Computed values

Within N12, CaScCu2Ga2 (P-3m1) is found to have a DOS near EF (about ±0.2 eV) of 0.466 states/eV per atom. B2 RuAl (Pm-3m) (-2.4% uniaxial strain along [001]) was studied in r²SCAN, where its DOS near EF (about ±0.2 eV) equals 0.742 states/eV per atom, its average vF equals 5.894 10⁵ m/s, its isotropically averaged Drude plasma energy equals 8.106 eV, its free-carrier plasma energy in the ab plane equals 8.062 eV, its Drude plasma energy ħω_p along the c axis equals 8.194 eV and its ρ0λ averaged over transport directions equals 5.533 10⁻¹⁶ Ω m².